Calculated properties

Compound; Space group; System; Method; Remark; Result
Ga3Na; Fm-3m, #225; -; DFT-PBE; doubtful; density of states within about 0.4 eV of the Fermi level 0.304 states/eV per atom
TiNb2CN2; P-3m1; -; MS2; -; density of states within about 0.4 eV of the Fermi level 0.420 states/eV per atom
ReCoB; Pnma; -; DFT-PBEsol; -; density of states within about 0.4 eV of the Fermi level 0.677 states/eV per atom
TaNbMo2P4; Amm2; -; DFT (r2SCAN); -; density of states within about 0.4 eV of the Fermi level 0.419 states/eV per atom
W3Mo5; Pmmm; -; RPBE; -; density of states within about 0.4 eV of the Fermi level 0.583 states/eV per atom
Ni2AlAs; Pmn21; Zn substituting for Al, under -0.8% of biaxial strain in the (001) plane (on the ordered crystal's own axes), 25% Zn; DFT-PBE; -; density of states within about 0.4 eV of the Fermi level 0.379 states/eV per atom
VWS3Se; P3m1, #156; -; r2SCAN+rVV10; -; "density of states within about 0.4 eV of the Fermi level 0.131 states/eV per atom; spin polarisation near the Fermi level -30.61 %; largest spin moment on one atom 0.854 μB"
Cu3Se2; Cm; neutral Se vacancy, 30-atom cell; DFT (r2SCAN); doubtful; density of states within about 0.4 eV of the Fermi level 0.436 states/eV per atom
Mg2Cd2SeTe3; Pmmm; neutral Se-on-Te antisite (next to 2 Cd and 4 Mg), 32-atom cell; AM05; -; density of states within about 0.4 eV of the Fermi level 0.140 states/eV per atom
HfZr2TiN4; Cmmm; -; DFT (r2SCAN); -; density of states within about 0.4 eV of the Fermi level 0.377 states/eV per atom
GeSiCSn; P3m1; -; DFT-PBEsol; -; density of states within about 0.4 eV of the Fermi level 0.089 states/eV per atom
ordered Pd2Ge0.5Si0.5; P-6, #174; zinc incorporated on the germanium sublattice (Zn_Ge) (site 3 of 3), substituted fraction x = 1/6; DFT (r2SCAN); -; density of states within about 0.4 eV of the Fermi level 0.274 states/eV per atom
ordered Ta0.5Nb0.5; R-3m, #166; -; DFT (LDA); -; density of states within about 0.4 eV of the Fermi level 1.302 states/eV per atom
NbTi3N4; Cmmm, #65; -; DFT (r2SCAN); -; density of states within about 0.4 eV of the Fermi level 0.427 states/eV per atom
AuHf2; I4/mmm, #139; biaxially strained by -0.75% in the (001) plane; PW91; -; density of states within about 0.4 eV of the Fermi level 0.485 states/eV per atom
ordered Hf0.5Zr0.5W2; F-43m, #216; -; DFT-PBE; -; density of states within about 0.4 eV of the Fermi level 0.474 states/eV per atom
CuMg3O4; Pm-3m, #221; iron incorporated on the magnesium sublattice (Fe_Mg), substituted fraction x = 1/12; DFT (r2SCAN); -; "density of states within about 0.4 eV of the Fermi level 0.201 states/eV per atom; spin polarisation near the Fermi level -39.48 %; largest spin moment on one atom 3.964 μB"
ordered W0.8Mo0.2C; Cm, #8; neutral missing carbon atom (v_C) (site 5 of 5), simulation box of 30 atoms; LAK; -; density of states within about 0.4 eV of the Fermi level 0.214 states/eV per atom
NaCl-type lanthanum monoselenide; -; neutral lanthanum self-interstitial (La_i), simulation box of 32 atoms; DFT-PBE; -; density of states within about 0.4 eV of the Fermi level 0.635 states/eV per atom
Al10RuTi5; P4mm, #99; -; LAK; -; density of states within about 0.4 eV of the Fermi level 0.470 states/eV per atom
VMoSSe3; P3m1, #156; neutral missing selenium atom (Va_Se) (site 3 of 3), simulation box of 24 atoms; PBE+D3(BJ); -; "density of states within about 0.4 eV of the Fermi level 0.364 states/eV per atom; spin polarisation near the Fermi level -25.45 %; net spin moment of the cell 3.267 μB; largest spin moment on one atom 0.744 μB"
TaTiSi2; P-6m2, #187; aluminum incorporated on the silicon sublattice (Al_Si), substituted fraction x = 1/18; DFT (r2SCAN); -; density of states within about 0.4 eV of the Fermi level 0.460 states/eV per atom
InBTeF4; F-43m, #216; arsenic incorporated on the tellurium sublattice (As_Te), substituted fraction x = 1/4; revPBE; doubtful: the average over energy may be far from the value at the Fermi level itself, and can even change the other way; density of states within about 0.4 eV of the Fermi level 0.267 states/eV per atom
ordered Ta0.5Nb0.5N; Pmm2, #25; antimony incorporated on the tantalum sublattice (Sb_Ta), -1% biaxial strain in the (010) plane ({11-20} of the parent hexagonal lattice), 12.5% Sb doping; DFT-PBEsol; -; density of states within about 0.4 eV of the Fermi level 0.092 states/eV per atom
ordered In0.5Ga0.5P0.5Sb0.5; R3m, #160; cadmium incorporated on the gallium sublattice (Cd_Ga), substituted fraction x = 1/7; DFT (r2SCAN); -; density of states within about 0.4 eV of the Fermi level 0.133 states/eV per atom
NbTa2N3; P-6m2, #187; phosphorus incorporated on the nitrogen sublattice (P_N) (next to 3 Nb and 3 Ta), substituted fraction x = 1/12; DFT-PBE; -; density of states within about 0.4 eV of the Fermi level 0.097 states/eV per atom
Al2Ru4NbTi; R-3m, #166; tin incorporated on the niobium sublattice (Sn_Nb), substituted fraction x = 1/4; DFT (r2SCAN); -; density of states within about 0.4 eV of the Fermi level 0.450 states/eV per atom
VMo3N4; P-3m1; -; r2SCAN+rVV10; -; density of states within about 0.4 eV of the Fermi level 0.392 states/eV per atom
RuO2; P42/mnm; neutral B interstitial, 24-atom cell; DFT-PBE; -; density of states within about 0.4 eV of the Fermi level 0.538 states/eV per atom
Fe9Y2Gd; R3m, #160; -; LAK; -; "density of states within about 0.4 eV of the Fermi level 0.727 states/eV per atom; spin polarisation near the Fermi level -58.03 %; largest spin moment on one atom 6.327 μB"
MoTaS3Se; P3m1, #156; iodine incorporated on the sulfur sublattice (I_S) (site 1 of 3), substituted fraction x = 1/12; PBE+D3(BJ); -; density of states within about 0.4 eV of the Fermi level 0.261 states/eV per atom
W3ReS6Se2; P3m1, #156; -; LAK; doubtful: the average over energy may be far from the value at the Fermi level itself, and can even change the other way; density of states within about 0.4 eV of the Fermi level 0.137 states/eV per atom